{"formula": "LiCaBN2", "sg": "I-4m2", "xc": "LDA", "enthalpy of formation [eV per atom]": -1.14}
{"formula": "intermetallic LiVPd2", "sg": "P4/mmm", "xc": "WC", "density of states within about 0.2 eV of the Fermi energy [states/eV per atom]": 0.832, "mean Fermi velocity ⟨vF⟩ [10⁵ m/s]": 3.585}
{"formula": "potassium strontium tin sulfide (K2SrSnS4)", "sg": "I-42m", "xc": "r²SCAN+D3(BJ)", "mean atomic volume [A^3/atom]": 26.2}
{"formula": "La2AsTe", "sg": "P4/mmm", "xc": "HSE06", "remark": "doubtful: it includes the strain energy of another functional's geometry", "enthalpy of formation [eV per atom]": -1.82}
{"formula": "zinc tin oxide (ZnSnO3)", "sg": "R32", "xc": "PET-OMAD-S (machine-learned potential)", "remark": "without LO-TO splitting", "maximum zone-center phonon frequency (no LO-TO splitting) [cm^-1]": 641}
{"formula": "intermetallic MnCuGa", "sg": "P6_3/mmc", "xc": "mBEEF", "density of states within about 0.2 eV of the Fermi energy [states/eV per atom]": 0.485, "DOS spin polarization near EF [%]": -54.66, "max. atomic spin moment ms [μB]": 3.736}
{"formula": "intermetallic Ta5Mo", "sg": "P-3m1", "xc": "SevenNet-0 (machine-learned potential)", "mean atomic volume [A^3/atom]": 17.8}
{"formula": "HgAsAlSeTe3", "sg": "P1", "xc": "mBEEF", "mean atomic volume [A^3/atom]": 33.7}